GeH2Br2 [P21] | r²SCAN+D4 | formation energy from the elements: -0.33 eV/atom
Cd<sub>2</sub>RbSb<sub>3</sub>Zn<sub>2</sub> [P4mm, No. 99] | r²SCAN+rVV10 | net spin moment: 0.00 μ_B/atom
AgLuPbS<sub>3</sub> [Cmcm, No. 63] | rev-vdW-DF2 | net spin moment: 0.00 μ_B/atom
BrSSc [Pmmn, No. 59] | G0W0 from r²SCAN | minimum direct gap from r²SCAN-based G₀W₀: 3.93 eV | G₀W₀/r²SCAN gap difference E<sub>g</sub>(direct) − E<sub>g</sub>(fundamental): 0.03 eV
CsBiSI2 [P21/m] | r2SCAN | formation energy from the elements: -0.94 eV/atom
AcCuSn [P6<sub>3</sub>/mmc, No. 194] | r2SCAN | mean atomic volume: 27.4 Å3/atom
B<sub>2</sub>LaMg<sub>2</sub>Ni<sub>7</sub> [R-3m, No. 166] | r2SCAN | modulus of elasticity in shear: 61 GPa | E-modulus: 159 GPa
HfCoBC [P4/nmm] | r2SCAN | mean atomic volume: 10.3 Å3/atom
B<sub>3</sub>C<sub>2</sub>Rh<sub>3</sub>Y<sub>2</sub> [P4/nmm, No. 129] | r²SCAN+rVV10 | formation energy from the elements: -0.66 eV/atom
CaPbZn [P6<sub>3</sub>/mmc, No. 194] | r2SCAN | modulus of elasticity in shear: 29 GPa | E-modulus: 70 GPa
P<sub>3</sub>Ru [P-1, No. 2] | HSE06 with spin-orbit coupling | HSE06 band gap including spin-orbit coupling: 1.95 eV | VB-edge spin splitting Δ<sub>v</sub> from HSE06: 0.000 meV | Rashba spin-orbit coupling parameter at the top of the valence band in HSE06: 0.00 eV Å | conduction-band-edge spin splitting calculated with HSE06: 0.000 meV | Rashba spin-orbit coupling parameter at the bottom of the conduction band in HSE06: 0.00 eV Å | valley splitting at the valence band maximum (HSE06): 0.000 meV
ZrSe2S [P21/m], gap: HSE06, wavelength: 589, thickness: 500 | an independent-particle absorption spectrum (r²SCAN+rVV10, shifted to HSE06's gap) | theoretical absorption onset relative to the band gap: 0.38 eV | spread in the absorption edge across light polarizations: 0.39 eV | α(589 nm): 5.02 per μm | photovoltaic efficiency limit for an absorber thickness of 500 nm: 21.2 %
CuFe<sub>4</sub>Na<sub>3</sub>O<sub>8</sub> [P1, No. 1] | r2SCAN | maximum local moment m<sub>max</sub>: 3.51 μ_B | net magnetization: 0.00 T | energy by which FM order is favored over the best competing order: -385 meV per magnetic atom
U2Al3C4 [P63/mmc] | PBE | net spin moment: 0.00 μ_B/atom
Cs<sub>6</sub>PdPt<sub>2</sub> [Immm, No. 71] | PBE | formation energy from the elements: -0.01 eV/atom
CuFe<sub>2</sub>NaS<sub>4</sub> [Pc, No. 7] | r2SCAN | net spin moment: 0.00 μ_B/atom
PbNbS3 [P2] | r2SCAN | maximum local moment m<sub>max</sub>: 0.37 μ_B | net magnetization: 0.00 T | abs(P(E<sub>F</sub>)): 0.0 % | energy by which FM order is favored over the best competing order: -12 meV per magnetic atom
AgBa<sub>2</sub>O<sub>6</sub>W [C2/m, No. 12] | r2SCAN | formation energy from the elements: -2.36 eV/atom
AgCaPb [P-6m2, No. 187] | r2SCAN | incompressibility: 48 GPa
(H3O)K3(HSO4)4 [P1] | r²SCAN+rVV10 | formation energy from the elements: -1.54 eV/atom
LuRhSn [P-62m, No. 189] | PBE | formation energy from the elements: -0.85 eV/atom
CrF<sub>6</sub>KNi [F-43m, No. 216] | r²SCAN+U+rVV10 | formation energy from the elements: -2.82 eV/atom
F<sub>6</sub>Mn<sub>2</sub>V [P4<sub>2</sub>/mnm, No. 136] | PBE | ρ: 3.83 g/cm3 | cohesive energy of the solid: 4.61 eV/atom
Be<sub>4</sub>Rh<sub>5</sub>Si [R-3m, No. 166] | r2SCAN | ρ: 8.77 g/cm3 | energy relative to competing phases: 6 meV per atom | cohesive energy of the solid: 5.49 eV/atom | electronic density of states at the Fermi level N(E<sub>F</sub>): 0.24 per eV per atom
Ba3CdN [P63/mmc] | r2SCAN | mean atomic volume: 36.9 Å3/atom
Na3Co2O5 [C2/m] | r²SCAN+U | mean atomic volume: 9.7 Å3/atom
Zn(OH)<sub>2</sub>·2H<sub>2</sub>O [C2, No. 5], compare: mixture | LDA against the same mixture | LDA energy relative to the mixture of competing phases: 28 meV per atom
Li2Ni3Co2O8 [P-1] | r²SCAN+U | mean atomic volume: 9.0 Å3/atom
HfSiTa [Fmmm, No. 69] | r2SCAN | mean atomic volume: 17.1 Å3/atom
Pd2Si [P-62m] | r2SCAN | ρ: 9.45 g/cm3 | cohesive energy of the solid: 4.97 eV/atom | electronic density of states at the Fermi level N(E<sub>F</sub>): 0.194 per eV per atom; vs expt.: density 9.6 g/cm³
CaCo<sub>2</sub>O<sub>4</sub> [I4<sub>1</sub>/a, No. 88] | r²SCAN+U | maximum local moment m<sub>max</sub>: 1.79 μ_B | net magnetization: 0.00 T | energy by which FM order is favored over the best competing order: -31 meV per magnetic atom
Ge<sub>2</sub>IrOsTa<sub>2</sub> [P-4m2, No. 115] | PBE | theoretical electronic band gap: 0.00 eV